DFT results

With B2GP-PLYP-D3(BJ)//ωB97X-D3(BJ), we obtain for the gas-phase ion-pair formation e⁻ + GaMe(OMe) → Ga(OMe)⁺ + CH3⁻ + e⁻ (remark: not checked against measurements) a 0 K thermochemical threshold energy of 9.98 eV.
Calculations on the gas-phase dissociative electron attachment e⁻ + WF5(SMe) → WF4(SMe) + F⁻ with r²SCAN-D4//ωB97X-D3(BJ) (remark: not checked against measurements) yield a 0 K thermochemical threshold energy of 1.20 eV.
With PBE0-D3(BJ)//ωB97X-D3(BJ), we obtain for the ionizing electron–W(OH)4 collision in the gas phase that yields the W(OH)3 cation, a neutral OH fragment and 2 free electrons (remark: not checked against measurements) a 0 K thermochemical threshold energy of 10.68 eV.
Calculations on the reaction Co(SiH3)(CO)4(g) + e⁻ → Co(CO)4⁻(g) + SiH3(g) with ωB97M-V//ωB97X-D3(BJ) (remark: not checked against measurements; the double hybrid and the other functionals disagree) yield a 0 K thermochemical threshold energy of 0.03 eV.
With ωB97M-V//ωB97X-D3(BJ), we obtain for the gas-phase dissociative electron attachment e⁻ + Mo(NtBu)2Cl → Mo(NtBu)2⁻ + Cl (remark: not checked against measurements) a 0 K thermochemical threshold energy of 3.36 eV.
Calculations on the gas-phase dissociative electron attachment e⁻ + SiFI3 → SiI3⁻ + F with PBE0-D3(BJ)//ωB97X-D3(BJ) (remark: not checked against measurements) yield a 0 K thermochemical threshold energy of 2.75 eV.
Calculations on the gas-phase dissociative electron attachment e⁻ + ScCl2(NHMe) → ScCl(NHMe) + Cl⁻ with CCSD(T)//ωB97X-D3(BJ) (remark: not checked against measurements) yield a 0 K thermochemical threshold energy of 1.91 eV.
Calculations on the gas-phase dissociative ionization e⁻ + Hf(EtCp)(NMe2)3 → Hf(EtCp)(NMe2)2 + NMe2⁺ + 2 e⁻ with r²SCAN-D4//ωB97X-D3(BJ) (remark: not checked against measurements; a ground state's spin is unsure; the ion is taken intact, though it has a lower isomer) yield a 0 K thermochemical threshold energy of 12.23 eV.
With CCSD(T)//ωB97X-D3(BJ), we obtain for the gas-phase dissociative electron attachment e⁻ + InMe(SiH3) → InMe⁻ + SiH3 (remark: not checked against measurements) a 0 K thermochemical threshold energy of 0.86 eV.
Calculations on NbOBr2⁺ formation from gas-phase NbOBr3 (e⁻ + NbOBr3 → NbOBr2⁺ + Br + 2e⁻) with r²SCAN-D4//ωB97X-D3(BJ) (remark: not checked against measurements) yield a 0 K thermochemical threshold energy of 12.31 eV.
Calculations on the ionizing electron–Ge(OH)4 collision in the gas phase that yields the Ge(OH)3 cation, a neutral OH fragment and 2 free electrons with CCSD(T)//ωB97X-D3(BJ) (remark: not checked against measurements) yield a 0 K thermochemical threshold energy of 12.23 eV.
Calculations on the gas-phase dissociative ionization e⁻ + MoCp2(OH) → MoCp2⁺ + OH + 2 e⁻ with B2GP-PLYP-D3(BJ)//ωB97X-D3(BJ) (remark: not checked against measurements) yield a 0 K thermochemical threshold energy of 9.13 eV.
Calculations on the gas-phase EI fragmentation pathway ZrOBr2 + e⁻ → ZrBr2 + O⁺ + 2e⁻ with r²SCAN-D4//ωB97X-D3(BJ) (remark: not checked against measurements) yield a 0 K thermochemical threshold energy of 21.27 eV.
With CCSD(T)//ωB97X-D3(BJ), we obtain for the gas-phase dissociative electron attachment e⁻ + MeOH → CH3⁻ + OH (parent molecule: methanol) (remark: not checked against measurements) a 0 K thermochemical threshold energy of 3.81 eV.
With B2GP-PLYP-D3(BJ)//ωB97X-D3(BJ), we obtain for the fragmentation of gaseous Ir(SiH3)(CO)4 into Ir(CO)4 and SiH3⁻ upon electron capture (remark: not checked against measurements) a 0 K thermochemical threshold energy of 1.86 eV.
With CCSD(T)//ωB97X-D3(BJ), we obtain for the Cl⁻ + CrO2⁺ ion-pair channel of gas-phase CrO2Cl under electron impact (remark: not checked against measurements; some of this molecule's thresholds have a large triples correction; spin-contaminated) a 0 K thermochemical threshold energy of 9.55 eV.
With CCSD(T)//ωB97X-D3(BJ), we obtain for the gas-phase dissociative ionization e⁻ + C6H6 → Ph⁺ + H + 2 e⁻ (parent molecule: benzene) a 0 K thermochemical threshold energy of 13.03 eV.
Calculations on gas-phase negative ion formation via e⁻ + SnO2 → SnO + O⁻ with PBE0-D3(BJ)//ωB97X-D3(BJ) (remark: not checked against measurements) yield a 0 K thermochemical threshold energy of 0.99 eV.
Calculations on Cl atom elimination from SiCl(NH2)3 upon gas-phase electron capture to leave the Si(NH2)3⁻ anion with r²SCAN-D4//ωB97X-D3(BJ) (remark: not checked against measurements) yield a 0 K thermochemical threshold energy of 4.43 eV.
With PBE0-D3(BJ)//ωB97X-D3(BJ), we obtain for the gas-phase dissociative ionization e⁻ + BH2Ph → BH2⁺ + Ph + 2 e⁻ (remark: not checked against measurements) a 0 K thermochemical threshold energy of 13.45 eV.
With ωB97M-V//ωB97X-D3(BJ), we obtain for the gas-phase dissociative electron attachment e⁻ + SnCl3Br → SnCl2Br⁻ + Cl (remark: not checked against measurements) a 0 K thermochemical threshold energy of -0.53 eV.
Calculations on dissociative ionization of gaseous BH by electron impact to form B⁺ + H + 2 e⁻ with B2GP-PLYP-D3(BJ)//ωB97X-D3(BJ) (remark: not checked against measurements) yield a 0 K thermochemical threshold energy of 11.86 eV.
With B2GP-PLYP-D3(BJ)//ωB97X-D3(BJ), we obtain for the gas-phase EI fragmentation pathway CF3CO + e⁻ → CF2CO + F⁺ + 2e⁻ (parent molecule: trifluoroacetyl radical) (remark: not checked against measurements) a 0 K thermochemical threshold energy of 21.17 eV.
Calculations on the reaction Ru(C2H4)(CO)2(g) + e⁻ → Ru(C2H4)(CO)(g) + CO⁺(g) + 2e⁻ with r²SCAN-D4//ωB97X-D3(BJ) (remark: not checked against measurements; a ground state's spin is unsure) yield a 0 K thermochemical threshold energy of 16.02 eV.